K2CdSnBi2 (space group P3m1, No. 156), in the K2PbSnBi2 lattice | TASK | density of states within about 0.2 eV of the Fermi level 0.059 states/eV per atom
In3Te (space group R-3m, No. 166) | OFR2 | density of states within about 0.2 eV of the Fermi level 0.406 states/eV per atom | mean Fermi velocity 9.205 10⁵ m/s
LaSn2 (space group P-3m1, No. 164), in the SrSn2 lattice | LDA (VWN) | density of states within about 0.2 eV of the Fermi level 1.116 states/eV per atom | mean Fermi velocity 4.072 10⁵ m/s
V3Se (space group Pm-3n, No. 223), in the Nb3Se lattice | HSE06 | density of states within about 0.2 eV of the Fermi level 0.745 states/eV per atom
Ca2Pd2Mg (space group Immm) | vdW-DF-cx | density of states within about 0.2 eV of the Fermi level 0.422 states/eV per atom
PdCu3 (space group Cmcm, No. 63), in the PdZn3 lattice | SG4 | density of states within about 0.2 eV of the Fermi level 0.366 states/eV per atom
LaNi2P2 (space group I4/mmm, No. 139) | BEEF-vdW | density of states within about 0.2 eV of the Fermi level 0.401 states/eV per atom
Sc4CS2 (space group Cmmm, No. 65) | optB88-vdW | density of states within about 0.2 eV of the Fermi level 0.572 states/eV per atom
Hf3Te2 (space group I4/mmm, No. 139) | rVV10 | density of states within about 0.2 eV of the Fermi level 0.560 states/eV per atom
HfW2C3 (space group P-3m1, No. 164), in the HfNb2C3 lattice | WC | density of states within about 0.2 eV of the Fermi level 0.484 states/eV per atom
SrNiSnN (space group P4/nmm, No. 129) | HSEsol+SOC (remark: doubtful) | density of states within about 0.2 eV of the Fermi level 0.198 states/eV per atom
IrNi (space group Pmmn) | HSE06 | density of states within about 0.2 eV of the Fermi level 0.683 states/eV per atom | mean Fermi velocity 4.409 10⁵ m/s | shear modulus (Hill average) 136.6 GPa | Young's modulus (Hill average) 354.3 GPa | Poisson's ratio (Hill average) 0.297 | longitudinal speed of sound in a polycrystal 5.303 km/s
TiHfS2Se2 (space group P-3m1), at 6 GPa | rVV10 | density of states within about 0.2 eV of the Fermi level 0.214 states/eV per atom
Pt2Au (space group I4/mmm), on the lattice of Pt2Pd | HISS | density of states within about 0.2 eV of the Fermi level 0.762 states/eV per atom | mean Fermi velocity 5.696 10⁵ m/s
Ca3Al4Sn2 (space group P-62m, No. 189) | r²SCAN (remark: doubtful) | density of states within about 0.2 eV of the Fermi level 0.293 states/eV per atom
Sn3SSe2Te3 (space group P3m1, No. 156) | LDA (VWN) | density of states within about 0.2 eV of the Fermi level 0.585 states/eV per atom
SrNiGeN (space group P4/nmm, No. 129) | LDA (remark: doubtful) | density of states within about 0.2 eV of the Fermi level 0.302 states/eV per atom
hcp magnesium (space group P63/mmc, No. 194) | HSE06 | density of states within about 0.2 eV of the Fermi level 0.386 states/eV per atom | mean Fermi velocity 10.06 10⁵ m/s
AlB2-type hafnium diboride (space group P6/mmm, No. 191), +2.25% biaxial strain parallel to (10-10), zero out-of-plane strain | OFR2 | density of states within about 0.2 eV of the Fermi level 0.098 states/eV per atom | energy relative to the unstrained cell 18.65 meV/atom | mean in-plane stress, positive in tension 13.26 GPa
Ca3Ag2Al (space group Cmmm) | BEEF-vdW | density of states within about 0.2 eV of the Fermi level 0.580 states/eV per atom
L12 TiAl3 (space group Pm-3m) | HSE06 (remark: doubtful: the k-mesh, or the interpolation on it, may be too coarse) | density of states within about 0.2 eV of the Fermi level 0.507 states/eV per atom | mean Fermi velocity 5.712 10⁵ m/s
MgYZnGa (space group F-43m, No. 216), in the MgYAuGa lattice | HSE06 | density of states within about 0.2 eV of the Fermi level 0.209 states/eV per atom | mean Fermi velocity 6.615 10⁵ m/s
Mg2Ge (magnesium germanide) (space group P-62m, No. 189) | vdW-DF2 | density of states within about 0.2 eV of the Fermi level 0.252 states/eV per atom
Ge3Sn (space group C2/m) | PBEsol | density of states within about 0.2 eV of the Fermi level 0.044 states/eV per atom
alpha-Sr2VO4 (space group I4/mmm, No. 139) | LDA | density of states within about 0.2 eV of the Fermi level 0.339 states/eV per atom | spin polarisation near the Fermi level 78.25 % | largest spin moment on one atom 0.554 μB
BaYPt2 (space group P4/mmm, No. 123), in the CaYPt2 lattice | PBEsol | density of states within about 0.2 eV of the Fermi level 0.378 states/eV per atom | mean Fermi velocity 6.621 10⁵ m/s | Drude plasma energy (mean over directions) 5.249 eV | Drude plasma energy (in the basal plane) 5.723 eV | Drude plasma energy (along c) 4.141 eV | resistivity times mean free path, ρλ (mean over directions) 14.05 10⁻¹⁶ Ω m²
V2Pd (space group P4/nmm, No. 129), under 2 GPa pressure | r²SCAN | density of states within about 0.2 eV of the Fermi level 0.860 states/eV per atom
MoPt2-type WPt2, ε_biax = +1% in the (001) plane | HSE12 | density of states within about 0.2 eV of the Fermi level 0.385 states/eV per atom | mean Fermi velocity 7.536 10⁵ m/s | energy relative to the unstrained cell 6.058 meV/atom | mean in-plane stress, positive in tension 6.391 GPa
rutile vanadium dioxide (space group P42/mnm, No. 136) | LDA+U | density of states within about 0.2 eV of the Fermi level 0.549 states/eV per atom | spin polarisation near the Fermi level 100 % | largest spin moment on one atom 1.137 μB
In4PbS3 (space group I4/mmm) | r²SCAN | density of states within about 0.2 eV of the Fermi level 0.258 states/eV per atom
Sc3S4 (space group I4/mmm), -0.8% biaxial strain in the (100) plane | PBEsol | density of states within about 0.2 eV of the Fermi level 0.257 states/eV per atom | energy relative to the unstrained cell 1.802 meV/atom | mean in-plane stress, positive in tension -1.967 GPa
HfNb2N (space group P4/nmm, No. 129) | r²SCAN | density of states within about 0.2 eV of the Fermi level 0.747 states/eV per atom